First-principles data

Compound; Case; Method; Remark; Result
Si(110) surface with its remaining dangling bonds terminated by H; reaction PH3(g) → PH2* + H* (dissociative adsorption) at two top atoms that surface each other across a trough (bare Si and bare Si), 1.25 nm² cell; ωB97M-V//r2SCAN+rVV10; not checked against measurements; "E_ads before reaction (negative = bound) -1.21 eV; ΔE_rxn from the separated reactants to the product -2.87 eV"
α-cristobalite SiO2(101) with 4.9 single silanols per nm²; reaction O-H* + Si(nPr)Cl3 → O-SiCl3* + C3H8 (first ligand exchange), 1.63 nm² cell; r2SCAN+rVV10; not checked against measurements; "E_ads before reaction (negative = bound) -0.59 eV; energy of reaction between isolated reactants and isolated products -1.27 eV; reaction energy for the lowest-energy site found, between separated reactants and separated products -1.34 eV; reaction energy to the adsorbed product state, referenced to the separated reactants, before desorption -1.59 eV; E_des of the gaseous product 0.32 eV"
H-terminated Ge(110); "reaction SnH4(g) + H* → SnH3* + H2(g) (exchange with a surface group; the two bonds swap partners) at a surface Ge atom, 1.36 nm² cell"; ωB97M-V//r2SCAN+rVV10; not checked against measurements; "E_ads before reaction (negative = bound) -0.23 eV; reaction energy for the lowest-energy site found, between separated reactants and separated products -0.58 eV"
H-covered GaN(000-1); reaction H(g) + H* → H2(g) (abstraction by a radical) at a surface N atom, H on three top atoms in four, 1.05 nm² cell; HSE06-D3(BJ)//r2SCAN+rVV10; not checked against measurements; "E_ads before reaction (negative = bound) -0.03 eV; energy of reaction between isolated reactants and isolated products 0.31 eV; reaction energy to the adsorbed product state, referenced to the separated reactants, before desorption 0.23 eV; E_des of the gaseous product 0.09 eV"
hydroxylated monoclinic-phase ZrO2 (-111), bridging OH site density 4.5 per nm²; "reaction O-HfCl3* + H2O → O-HfCl2(OH)* + HCl (co-reactant's ligand exchange; following O-H* + HfCl4 → O-HfCl3* + HCl; the grafted Hf is bonded to two O and one OH of the surface), 1.33 nm² cell"; HSE06-D3(BJ)//r2SCAN+rVV10; not checked against measurements; "E_ads before reaction (negative = bound) -1.36 eV; energy of reaction between isolated reactants and isolated products 0.57 eV; reaction energy for the lowest-energy site found, between separated reactants and separated products 0.16 eV"
Si0.5Ge0.5(100)-(2×1), with one H on each dimer atom; etch step (*Si)2(*SiH)GeH + HCl(g) → (*Si)2GeHCl + *SiH2 (HCl breaking the Ge-Si dimer bond), at a site where one Ge atom starts bonded to H at 1.54, Si at 2.40, Si at 2.41, Si at 2.44 Å, 1.22 nm² cell; rev-vdW-DF2//r2SCAN+rVV10; "not checked against measurements; one random arrangement of the alloy"; "E_ads before reaction (negative = bound) -0.15 eV; ΔE from the separated reactants to the product -0.59 eV"
amorphous InGaZnO4 surface bearing 6.9 OH groups per nm²; reaction O-H* + SiMe3(NMe2) → O-SiMe3* + HNMe2 (first ligand exchange), 1.16 nm² cell; RPBE//r2SCAN+rVV10; "not checked against measurements; one patch of a glass that a learned potential made"; "E_ads before reaction (negative = bound) 0.39 eV; energy of reaction between isolated reactants and isolated products -0.51 eV; reaction energy for the lowest-energy site found, between separated reactants and separated products -0.44 eV; reaction energy to the adsorbed product state, referenced to the separated reactants, before desorption -0.27 eV; E_des of the gaseous product -0.23 eV"
CuCl2(001) surface; ligand transfer Cl* + H(Me2amd) → Me2amd* + HCl (Me2amd = N,N'-dimethylacetamidinate), which hands Me2amd to a top Cu atom (originally bonded to 4 Cl), 1.67 nm² cell; RPBE//r2SCAN+rVV10; "not checked against measurements; a lower magnetic state may exist; its electronic state is in doubt"; "E_ads before reaction (negative = bound) 0.01 eV; ΔE (separated reactants → separated products, most stable surface structure found) 1.69 eV"